Relaxed structures from a DFT study of Se on As's site next to interstitial H in GaAs (F-43m)

They can include metastable forms and reference structures, such as a clean host or a free molecule. Learned potentials proposed many of the starting structures, and made any amorphous part.

A periodic cell (As127Ga128HSe, charge +2), relaxed in HSE06:
257
Lattice="-11.367 11.367 11.367 11.367 -11.367 11.367 11.367 11.367 -11.367" pbc="T T T"
As 9.94 9.95 -7.108
As 7.107 12.784 -7.096
Ga 8.504 8.537 -5.695
As 4.261 7.102 -4.26
As 9.922 7.111 -4.269
As 7.096 9.949 -4.261
As 4.26 12.789 -4.262
Ga 13.814 5.957 -3.116
Ga 11.296 8.577 -2.859
Ga 5.677 2.841 -2.84
Ga 11.333 2.83 -2.812
Ga 2.842 5.683 -2.841
Ga 8.5 5.687 -2.845
Ga 5.676 8.527 -2.842
Ga 2.842 11.368 -2.841
Ga 8.506 11.384 -2.849
Ga 5.68 14.212 -2.846
H 15.032 4.963 -2.121
As 1.422 1.422 -1.424
As 4.261 4.263 -1.421
As 9.921 4.264 -1.422
As 1.424 7.105 -1.42
As 7.095 7.106 -1.419
As 12.723 7.189 -1.378
As 4.26 9.948 -1.421
As 9.917 9.973 -1.41
As 7.096 12.796 -1.421
As 4.261 15.63 -1.425
As 1.424 18.468 -1.425
As 15.855 4.041 -1.2
Ga 2.838 2.846 -0.004
Ga 8.509 2.832 0.01
Ga 0.007 5.689 0.002
Ga 5.677 5.682 0.001
Ga 11.333 5.654 0.012
Ga 2.844 8.527 0.001
Ga 8.514 8.522 0.001
Ga 0.005 11.372 0.002
Ga 5.684 11.365 -0.005
Ga 2.844 14.208 -0.007
Ga 14.153 2.76 0.081
As 7.105 -1.419 1.417
As 12.785 -1.424 1.422
As -1.412 1.417 1.425
As 4.264 1.427 1.415
As 9.941 1.419 1.423
As 1.422 4.265 1.42
As 7.1 4.264 1.422
As 12.781 4.267 1.433
As -1.417 7.106 1.424
As 4.261 7.105 1.42
As 9.944 7.107 1.421
As 1.422 9.947 1.42
As 7.101 9.947 1.421
As -1.42 12.789 1.42
As 4.26 12.786 1.416
As 1.417 15.627 1.412
As 15.643 1.389 1.453
Ga 2.83 0.02 2.822
Ga 8.521 -0.003 2.845
Ga 19.887 0.004 2.838
Ga 0.002 2.849 2.84
Ga 5.678 2.845 2.843
Ga 2.841 5.688 2.841
Ga 8.521 5.679 2.844
Ga 0.004 8.531 2.844
Ga 5.684 8.521 2.839
Ga 11.369 8.521 2.847
Ga -2.836 11.374 2.848
Ga 2.846 11.362 2.838
Ga 8.531 11.361 2.835
Ga 0.002 14.209 2.835
Ga 5.701 14.193 2.819
Ga 2.837 17.059 2.807
Ga -0.018 19.909 2.82
Ga 14.2 -0.023 2.864
Ga 11.354 2.834 2.853
Ga 17.052 2.837 2.864
Ga -2.814 5.693 2.872
Ga 14.207 5.68 2.862
As 4.281 -1.396 4.237
As -1.45 15.619 4.236
As 4.25 15.624 4.23
As 1.404 18.463 4.239
As 12.789 -4.263 4.262
As 7.111 -4.246 4.256
As 9.947 -1.42 4.262
As 15.63 -1.431 4.273
As 1.422 1.429 4.26
As 7.105 1.425 4.261
As 12.786 1.42 4.265
As -1.406 4.262 4.277
As 4.262 4.268 4.261
As 9.943 4.263 4.266
As 15.63 4.261 4.271
As -4.259 7.107 4.269
As 1.421 7.106 4.262
As 7.105 7.104 4.26
As 12.787 7.104 4.268
As -1.419 9.948 4.264
As 4.262 9.942 4.26
As 9.948 9.944 4.26
As 1.419 12.783 4.259
As 7.107 12.783 4.258
Ga 2.749 -2.73 5.572
Ga 5.758 16.961 5.592
Ga -0.071 17.068 5.632
Ga 17.043 -5.683 5.682
Ga 8.547 -2.846 5.688
Ga 14.207 -2.848 5.69
Ga -0.018 0.022 5.666
Ga 5.679 0.024 5.687
Ga 11.366 -0.001 5.688
Ga 17.044 0 5.686
Ga -2.843 2.848 5.685
Ga 8.522 2.844 5.687
Ga 14.204 2.839 5.689
Ga 2.839 2.856 5.679
Ga -5.681 5.688 5.689
Ga 0.008 5.689 5.691
Ga 5.684 5.685 5.682
Ga 11.365 5.68 5.687
Ga -2.839 8.53 5.689
Ga 2.843 8.522 5.683
Ga 8.528 8.52 5.679
Ga -5.683 11.37 5.687
Ga 0.002 11.362 5.688
Ga 5.693 11.351 5.671
Ga -2.853 14.208 5.686
Ga 2.875 14.181 5.653
As 1.356 15.587 7.02
As 7.12 -7.109 7.118
As 12.791 -7.105 7.103
As 9.96 -4.263 7.104
Se 4.259 -4.217 7.058
As 1.404 -1.397 7.113
As 7.111 -1.414 7.087
As 12.789 -1.42 7.105
As -1.424 1.427 7.107
As 4.263 1.438 7.103
As 9.944 1.421 7.103
As -4.263 4.265 7.105
As 1.424 4.267 7.108
As 7.104 4.267 7.103
As 12.786 4.262 7.105
As -7.104 7.106 7.105
As -1.42 7.106 7.105
As 4.262 7.104 7.103
As 9.947 7.103 7.103
As -4.262 9.949 7.105
As 1.42 9.941 7.104
As 7.108 9.94 7.102
As -7.105 12.789 7.103
As -1.423 12.787 7.101
As 4.263 12.769 7.102
As -4.272 15.628 7.102
Ga 8.558 -5.683 8.525
Ga 11.377 -2.837 8.53
Ga 2.837 0.035 8.517
Ga 8.533 0.009 8.536
Ga 11.366 2.842 8.527
Ga -0.002 2.85 8.523
Ga 5.687 2.855 8.529
Ga -2.841 5.685 8.523
Ga 2.843 5.687 8.527
Ga 8.526 5.686 8.524
Ga 14.21 5.682 8.522
Ga -5.683 8.527 8.523
Ga -0.002 8.522 8.528
Ga 5.685 8.52 8.521
Ga 11.375 8.518 8.519
Ga 2.84 11.346 8.529
Ga 8.553 11.337 8.516
Ga -2.846 11.365 8.529
Ga 5.766 14.108 8.49
Ga 5.758 -2.751 8.615
As 9.956 -7.107 9.949
As 9.951 -1.418 9.946
As 1.417 1.43 9.948
As 7.108 1.429 9.945
As 12.787 1.421 9.944
As -1.421 4.266 9.945
As 4.261 4.267 9.946
As 9.945 4.264 9.943
As -4.263 7.105 9.942
As 1.419 7.104 9.947
As 7.104 7.104 9.944
As -7.105 9.948 9.941
As -1.424 9.943 9.945
As 4.263 9.937 9.947
As 9.961 9.932 9.947
As -4.267 12.786 9.945
As 1.414 12.775 9.942
As 7.12 -4.276 9.951
As 4.25 -1.389 9.952
As 7.148 12.743 9.964
Ga 8.547 -8.53 11.372
Ga 2.875 -2.811 11.395
Ga 8.54 -2.825 11.38
Ga 0.002 0.007 11.367
Ga 5.701 0.023 11.383
Ga -2.837 2.84 11.36
Ga 2.844 2.849 11.368
Ga 8.53 2.849 11.369
Ga -5.68 5.679 11.354
Ga -0.001 5.682 11.367
Ga 5.68 5.688 11.364
Ga 11.365 5.686 11.358
Ga -8.528 8.53 11.353
Ga -2.845 8.521 11.365
Ga 2.837 8.52 11.369
Ga 8.524 8.524 11.361
Ga 5.685 11.344 11.371
Ga -5.689 11.366 11.364
Ga -0.013 11.356 11.375
Ga 5.766 -5.648 11.467
As 7.148 -7.122 12.832
As 4.263 -4.261 12.807
As 1.419 -1.417 12.793
As 7.107 -1.416 12.793
As -1.42 1.422 12.787
As 4.26 1.426 12.79
As -4.259 4.263 12.78
As 1.42 4.264 12.787
As 7.096 4.262 12.78
As -7.104 7.106 12.771
As -1.423 7.106 12.788
As 4.26 7.104 12.787
As 9.942 7.102 12.781
As -9.945 9.948 12.78
As 7.108 9.938 12.792
Ga 5.693 -2.83 14.225
Ga 2.846 0.004 14.214
Ga 0.005 2.839 14.204
Ga 5.684 2.846 14.211
Ga -2.834 5.673 14.199
Ga 2.842 5.683 14.207
Ga 8.506 5.691 14.192
Ga -5.688 8.522 14.185
Ga -0.001 8.521 14.21
Ga 5.677 8.523 14.208
As 4.262 -1.418 15.634
As 1.422 1.422 15.629
As 7.101 1.421 15.629
As -1.416 4.263 15.627
As 4.26 4.263 15.628
As 7.097 7.103 15.627
Ga 0.004 -0.003 17.045
Ga -2.827 2.829 17.033
Ga 2.844 2.841 17.049
Ga 0.011 5.679 17.046
Ga 2.843 -2.841 17.054
As 1.421 -1.42 18.47
As -1.417 1.418 18.47
Ga 2.841 0.001 19.888
Ga 0.007 2.84 19.887
Ga 0.002 0.002 22.726

A periodic cell (As127Ga128HSe), relaxed in HSE06:
257
Lattice="-11.367 11.367 11.367 11.367 -11.367 11.367 11.367 11.367 -11.367" pbc="T T T"
Ga 10.85 10.85 -10.851
H 9.916 9.916 -9.917
Ga 11.378 8.516 -8.516
Ga 8.515 11.378 -8.516
As 7.109 7.11 -7.11
As 12.787 7.081 -7.082
As 9.947 9.947 -7.093
As 7.081 12.787 -7.082
Ga 5.69 5.691 -5.691
Ga 11.37 5.669 -5.669
Ga 8.529 8.53 -5.68
Ga 14.207 8.515 -5.682
Ga 5.669 11.371 -5.669
Ga 11.358 11.359 -5.672
Ga 8.515 14.207 -5.682
As 7.111 4.268 -4.269
As 12.789 4.251 -4.252
As 4.268 7.111 -4.269
As 9.947 7.101 -4.261
As 7.101 9.947 -4.261
As 4.251 12.789 -4.252
Ga 5.7 2.847 -2.848
Ga 11.368 2.834 -2.835
Ga 17.048 2.839 -2.84
Ga 2.847 5.7 -2.848
Ga 8.529 5.685 -2.84
Ga 14.209 5.681 -2.84
Ga 5.684 8.53 -2.84
Ga 11.367 8.523 -2.842
Ga 2.834 11.369 -2.835
Ga 8.523 11.367 -2.842
Ga 5.681 14.209 -2.84
Ga 2.839 17.048 -2.84
Se 1.409 1.409 -1.409
As 7.109 1.422 -1.422
As 12.789 1.416 -1.416
As 18.463 1.417 -1.418
As 4.276 4.277 -1.439
As 9.947 4.262 -1.419
As 15.628 4.262 -1.419
As 1.422 7.109 -1.422
As 7.105 7.106 -1.421
As 12.787 7.103 -1.42
As 4.261 9.948 -1.419
As 9.944 9.945 -1.423
As 1.416 12.789 -1.416
As 7.103 12.788 -1.42
As 4.262 15.629 -1.419
As 1.417 18.463 -1.418
Ga 5.69 0.002 -0.002
Ga 11.368 -0.003 0.003
Ga 17.038 -0.008 0.008
Ga 8.529 2.843 0.001
Ga 14.207 2.843 0.003
Ga 2.87 2.87 -0.016
Ga 19.874 2.857 -0.011
Ga 0.001 5.69 -0.002
Ga 5.69 5.69 0.003
Ga 11.367 5.684 0.001
Ga 17.044 5.686 0.003
Ga 2.842 8.529 0.001
Ga 8.526 8.526 0.001
Ga -0.004 11.368 0.003
Ga 5.684 11.368 0.001
Ga 11.363 11.364 -0.002
Ga 2.843 14.208 0.003
Ga -0.009 17.039 0.008
Ga 5.686 17.044 0.003
Ga 2.856 19.874 -0.01
As 7.103 -1.422 1.421
As 12.789 -1.422 1.422
As 18.459 -1.42 1.419
As 4.258 1.422 1.408
As 9.946 1.419 1.421
As 15.626 1.425 1.424
As 1.421 4.258 1.408
As 7.106 4.264 1.42
As 12.787 4.265 1.424
As 18.461 4.269 1.422
As -1.422 7.104 1.421
As 4.264 7.107 1.42
As 9.946 7.105 1.422
As 1.419 9.947 1.421
As 7.105 9.946 1.422
As 12.786 9.946 1.42
As -1.423 12.789 1.422
As 4.265 12.787 1.424
As 9.945 12.786 1.42
As 1.424 15.626 1.424
As -1.42 18.46 1.419
As 4.269 18.461 1.422
As 1.503 -1.465 1.465
As -1.465 1.504 1.465
Ga 5.681 -2.842 2.842
Ga 11.365 -2.841 2.84
Ga 17.046 -2.837 2.837
Ga 8.523 0.001 2.841
Ga 14.209 0 2.843
Ga 5.68 2.847 2.835
Ga 11.367 2.84 2.841
Ga -2.843 5.681 2.842
Ga 2.847 5.68 2.835
Ga 8.526 5.685 2.843
Ga 14.206 5.688 2.846
Ga 0 8.524 2.841
Ga 5.685 8.526 2.843
Ga 11.367 8.526 2.843
Ga -2.841 11.366 2.84
Ga 2.84 11.367 2.84
Ga 8.525 11.368 2.843
Ga 0 14.209 2.843
Ga 5.688 14.206 2.846
Ga -2.838 17.047 2.837
Ga 2.856 0.01 2.859
Ga 17.048 2.84 2.851
Ga 0.01 2.857 2.859
Ga 2.84 17.048 2.851
As 7.103 -4.263 4.263
As 12.788 -4.261 4.261
As 4.269 -1.423 4.272
As 9.944 -1.42 4.261
As 15.627 -1.42 4.265
As 1.417 1.417 4.271
As 7.097 1.419 4.257
As 12.786 1.421 4.263
As -1.423 4.269 4.272
As 4.26 4.26 4.261
As 9.944 4.258 4.259
As 15.625 4.266 4.264
As -4.264 7.103 4.263
As 1.418 7.097 4.257
As 7.103 7.104 4.263
As 12.785 7.11 4.27
As -1.421 9.945 4.261
As 4.258 9.944 4.259
As 9.945 9.945 4.263
As -4.262 12.788 4.261
As 1.42 12.787 4.263
As 7.109 12.786 4.27
As -1.42 15.627 4.265
As 4.266 15.625 4.264
Ga 5.683 -5.685 5.685
Ga 11.363 -5.677 5.677
Ga 8.523 -2.841 5.681
Ga 14.206 -2.837 5.682
Ga 5.686 -0.003 5.689
Ga 11.365 0.001 5.683
Ga 2.839 2.839 5.685
Ga 8.52 2.839 5.678
Ga 14.206 2.842 5.685
Ga -5.686 5.684 5.685
Ga -0.004 5.686 5.689
Ga 5.681 5.682 5.683
Ga 11.363 5.677 5.68
Ga -2.841 8.524 5.681
Ga 2.839 8.52 5.678
Ga 8.524 8.525 5.685
Ga -5.677 11.363 5.677
Ga 0 11.365 5.683
Ga 5.677 11.364 5.68
Ga -2.838 14.207 5.682
Ga 2.842 14.207 5.685
As 7.105 -7.107 7.106
As 12.805 -7.09 7.09
As 4.266 -4.265 7.108
As 9.946 -4.26 7.102
As 1.424 -1.424 7.107
As 7.107 -1.422 7.108
As 12.786 -1.419 7.105
As -1.424 1.425 7.107
As 4.262 1.419 7.105
As 9.942 1.42 7.101
As -4.265 4.266 7.108
As 1.418 4.262 7.105
As 7.102 4.258 7.1
As 12.785 4.262 7.104
As -7.107 7.105 7.106
As -1.423 7.108 7.108
As 4.258 7.102 7.1
As 9.944 7.094 7.098
As -4.261 9.947 7.102
As 1.42 9.943 7.101
As 7.094 9.944 7.098
As -7.091 12.806 7.09
As -1.42 12.786 7.105
As 4.261 12.786 7.104
Ga 11.382 -8.497 8.496
Ga 8.531 -5.687 8.519
Ga 5.688 -2.847 8.527
Ga 11.365 -2.838 8.524
Ga 2.843 -0.004 8.526
Ga 8.526 0 8.527
Ga -0.004 2.843 8.526
Ga 5.681 2.84 8.525
Ga 11.363 2.841 8.524
Ga -2.847 5.688 8.527
Ga 2.839 5.681 8.525
Ga 8.515 5.681 8.526
Ga -5.687 8.532 8.519
Ga 0 8.526 8.527
Ga 5.681 8.515 8.526
Ga 11.377 8.507 8.51
Ga -8.497 11.382 8.496
Ga -2.838 11.366 8.524
Ga 2.84 11.363 8.524
Ga 8.507 11.377 8.51
As 9.959 -7.109 9.945
As 7.109 -4.27 9.948
As 4.265 -1.424 9.947
As 9.945 -1.42 9.947
As 1.416 1.416 9.944
As 7.103 1.42 9.946
As -1.425 4.265 9.947
As 4.251 4.251 9.944
As 9.942 4.259 9.942
As -4.27 7.11 9.948
As 1.419 7.104 9.946
As 7.081 7.081 9.946
As -1.421 9.946 9.947
As 4.259 9.943 9.942
As 9.901 9.902 9.863
As -7.109 9.959 9.945
Ga 2.84 -2.841 11.366
Ga 8.525 -2.843 11.366
Ga 5.684 -0.002 11.366
Ga -2.841 2.84 11.366
Ga 2.834 2.834 11.365
Ga 8.523 2.842 11.366
Ga -0.002 5.684 11.366
Ga 5.669 5.669 11.363
Ga -2.844 8.526 11.366
Ga 2.842 8.523 11.366
Ga 8.515 8.515 11.355
As 4.258 -4.259 12.789
As 7.105 -1.422 12.787
As 4.261 1.419 12.786
As -4.26 4.258 12.789
As 1.419 4.262 12.786
As 7.101 4.26 12.786
As -1.423 7.105 12.787
As 4.26 7.101 12.786
Ga 5.685 -2.843 14.207
Ga 2.842 -0.001 14.204
Ga -0.002 2.843 14.204
Ga 5.684 2.84 14.204
Ga -2.844 5.685 14.207
Ga 2.839 5.685 14.204
As 4.264 -1.42 15.627
As 1.422 1.422 15.624
As -1.421 4.264 15.627
As 4.268 4.268 15.622
Ga 0.001 0.002 17.043
Ga 2.847 2.847 17.033
Ga 2.847 -2.835 17.053
Ga -2.836 2.847 17.053
As 1.421 -1.408 18.475
As -1.408 1.422 18.475

A periodic cell (As127Ga128HSe, charge +2), relaxed in DD-r2SCAN (8.6% exact exchange):
257
Lattice="-11.3152 11.3152 11.3152 11.3152 -11.3152 11.3152 11.3152 11.3152 -11.3152" pbc="T T T"
As 9.895 9.904 -7.075
As 7.075 12.725 -7.063
Ga 8.466 8.497 -5.668
As 4.242 7.069 -4.24
As 9.877 7.078 -4.249
As 7.064 9.903 -4.241
As 4.241 12.73 -4.242
Ga 13.759 5.922 -3.093
Ga 5.651 2.827 -2.826
Ga 11.282 2.816 -2.799
Ga 2.829 5.656 -2.827
Ga 8.462 5.66 -2.831
Ga 5.651 8.487 -2.828
Ga 11.246 8.536 -2.846
Ga 2.829 11.316 -2.828
Ga 8.468 11.33 -2.835
Ga 5.654 14.147 -2.832
Ga 2.83 16.971 -2.831
H 14.956 4.941 -2.113
As 1.416 1.414 -1.416
As 4.242 4.243 -1.414
As 9.877 4.243 -1.415
As 1.418 7.072 -1.413
As 7.063 7.073 -1.412
As 12.667 7.152 -1.372
As 4.241 9.902 -1.414
As 9.873 9.926 -1.403
As 1.414 12.73 -1.415
As 7.064 12.737 -1.413
As 4.242 15.558 -1.418
As 1.417 18.383 -1.418
As 15.782 4.023 -1.194
Ga 2.826 2.832 -0.003
Ga 8.47 2.818 0.011
Ga 11.282 5.628 0.012
Ga 0.007 5.663 0.003
Ga 5.651 5.655 0.002
Ga 2.831 8.487 0.001
Ga 8.475 8.483 0.002
Ga 0.005 11.319 0.003
Ga 5.658 11.312 -0.004
Ga 2.831 14.143 -0.007
Ga 14.089 2.748 0.081
As 7.072 -1.414 1.412
As 12.727 -1.418 1.416
As -1.405 1.41 1.419
As 4.245 1.42 1.409
As 9.896 1.412 1.417
As 15.571 1.382 1.447
As 1.416 4.245 1.415
As 7.068 4.244 1.417
As 12.723 4.247 1.428
As -1.41 7.073 1.418
As 4.242 7.072 1.414
As 9.899 7.074 1.416
As 1.415 9.901 1.414
As 7.069 9.901 1.416
As -1.414 12.73 1.414
As 4.241 12.727 1.41
As 1.411 15.556 1.406
Ga 2.817 0.019 2.81
Ga 8.482 -0.004 2.833
Ga 19.797 0.004 2.825
Ga 0.002 2.836 2.828
Ga 5.652 2.831 2.831
Ga 11.302 2.82 2.841
Ga 2.828 5.661 2.828
Ga 8.483 5.653 2.831
Ga 14.143 5.653 2.85
Ga 0.005 8.491 2.832
Ga 5.658 8.482 2.827
Ga 11.317 8.482 2.834
Ga -2.823 11.321 2.836
Ga 2.834 11.309 2.825
Ga 8.492 11.308 2.823
Ga 0.002 14.143 2.823
Ga 5.675 14.128 2.807
Ga 2.825 16.98 2.795
Ga -0.018 19.818 2.808
Ga 14.135 -0.023 2.852
Ga 16.974 2.824 2.852
Ga -2.801 5.667 2.859
As 7.079 -4.227 4.237
As 12.731 -4.244 4.243
As 4.262 -1.39 4.219
As 9.902 -1.414 4.243
As 1.416 1.422 4.242
As 7.072 1.417 4.243
As 12.727 1.412 4.247
As 4.243 4.248 4.242
As 9.897 4.243 4.247
As 1.415 7.073 4.244
As 7.072 7.071 4.241
As 12.728 7.071 4.249
As -1.413 9.902 4.246
As 4.243 9.896 4.241
As 9.902 9.899 4.242
As 1.412 12.724 4.24
As 7.074 12.724 4.24
As -1.442 15.548 4.218
As 4.231 15.552 4.213
As 1.398 18.378 4.221
As 15.559 -1.425 4.254
As -1.4 4.242 4.258
As 15.559 4.241 4.252
As -4.239 7.074 4.25
Ga 2.736 -2.718 5.547
Ga -0.017 0.021 5.641
Ga 5.667 11.298 5.646
Ga 2.861 14.116 5.628
Ga 5.732 16.883 5.567
Ga -0.069 16.99 5.609
Ga 16.966 -5.658 5.657
Ga 8.508 -2.834 5.663
Ga 14.142 -2.836 5.665
Ga 5.654 0.023 5.662
Ga 11.315 -0.002 5.663
Ga 16.966 0 5.661
Ga -2.83 2.834 5.66
Ga 2.826 2.842 5.654
Ga 8.484 2.83 5.662
Ga 14.14 2.826 5.664
Ga -5.656 5.661 5.664
Ga 0.008 5.663 5.666
Ga 5.658 5.659 5.657
Ga 11.313 5.654 5.662
Ga -2.826 8.491 5.664
Ga 2.83 8.482 5.657
Ga 8.489 8.48 5.654
Ga -5.657 11.317 5.662
Ga 0.002 11.31 5.662
Ga -2.84 14.142 5.661
Se 4.241 -4.199 7.028
As 1.352 15.516 6.992
As 7.088 -7.077 7.086
As 12.733 -7.073 7.072
As 9.915 -4.244 7.073
As 1.398 -1.392 7.081
As 7.079 -1.408 7.056
As 12.731 -1.414 7.073
As -1.418 1.42 7.075
As 4.244 1.431 7.071
As 9.899 1.414 7.072
As -4.244 4.245 7.073
As 1.417 4.247 7.076
As 7.072 4.247 7.072
As 12.728 4.241 7.073
As -7.072 7.073 7.073
As -1.414 7.073 7.074
As 4.243 7.071 7.072
As 9.901 7.071 7.071
As -4.243 9.903 7.073
As 1.413 9.895 7.073
As 7.076 9.894 7.07
As -7.073 12.73 7.072
As -1.416 12.728 7.07
As 4.243 12.71 7.07
As -4.252 15.556 7.071
Ga 8.519 -5.658 8.487
Ga 11.326 -2.825 8.492
Ga 2.825 0.034 8.479
Ga 8.495 0.009 8.497
Ga -0.002 2.837 8.485
Ga 5.661 2.841 8.491
Ga 11.315 2.829 8.489
Ga -2.828 5.658 8.485
Ga 2.83 5.66 8.489
Ga 8.487 5.659 8.486
Ga -5.657 8.487 8.485
Ga -0.002 8.482 8.49
Ga 5.66 8.48 8.483
Ga 11.323 8.478 8.481
Ga -2.833 11.313 8.491
Ga 2.827 11.294 8.491
Ga 8.514 11.285 8.478
Ga 5.739 14.044 8.45
Ga 5.732 -2.738 8.576
As 9.911 -7.075 9.904
As 7.088 -4.257 9.906
As 4.231 -1.384 9.907
As 9.906 -1.413 9.901
As 1.411 1.423 9.904
As 7.075 1.422 9.901
As -1.415 4.246 9.9
As 4.242 4.247 9.902
As 9.9 4.244 9.899
As -4.243 7.072 9.898
As 1.413 7.071 9.903
As 7.072 7.071 9.9
As -7.072 9.902 9.896
As -1.418 9.897 9.901
As 4.244 9.892 9.903
As 9.915 9.886 9.902
As -4.247 12.728 9.9
As 1.408 12.717 9.897
As 7.115 12.685 9.918
Ga 8.508 -8.491 11.32
Ga 2.861 -2.799 11.343
Ga 8.502 -2.812 11.329
Ga 0.002 0.006 11.316
Ga 5.675 0.022 11.332
Ga -2.824 2.826 11.309
Ga 2.831 2.836 11.317
Ga 8.491 2.835 11.318
Ga -5.654 5.653 11.303
Ga 0 5.655 11.315
Ga 5.654 5.661 11.313
Ga 11.314 5.659 11.308
Ga -8.489 8.49 11.302
Ga -2.832 8.482 11.314
Ga 2.824 8.48 11.318
Ga 8.485 8.484 11.31
Ga -5.663 11.313 11.313
Ga -0.013 11.303 11.324
Ga 5.659 11.292 11.32
Ga 5.739 -5.621 11.415
As 4.243 -4.241 12.749
As 1.412 -1.412 12.735
As 7.074 -1.411 12.735
As -1.414 1.415 12.73
As 4.241 1.419 12.733
As -4.24 4.243 12.722
As 1.414 4.244 12.73
As 7.064 4.242 12.723
As -7.071 7.073 12.714
As -1.416 7.073 12.73
As 4.241 7.071 12.729
As 9.897 7.069 12.724
As -9.899 9.902 12.722
As 7.075 9.892 12.735
As 7.115 -7.089 12.774
Ga 2.833 0.004 14.15
Ga 0.005 2.826 14.14
Ga 5.658 2.833 14.147
Ga -2.821 5.647 14.135
Ga 2.829 5.657 14.143
Ga 8.468 5.664 14.129
Ga -5.661 8.482 14.121
Ga 0 8.481 14.146
Ga 5.651 8.483 14.144
Ga 5.667 -2.817 14.161
As 4.243 -1.412 15.564
As 1.415 1.415 15.558
As 7.069 1.413 15.559
As -1.409 4.243 15.557
As 4.241 4.243 15.558
As 7.064 7.07 15.556
Ga 2.83 -2.828 16.977
Ga 0.005 -0.003 16.968
Ga -2.814 2.815 16.956
Ga 2.831 2.828 16.972
Ga 0.011 5.652 16.969
As 1.415 -1.415 18.386
As -1.41 1.411 18.386
Ga 2.828 0.001 19.798
Ga 0.007 2.826 19.797
Ga 0.002 0.001 22.624
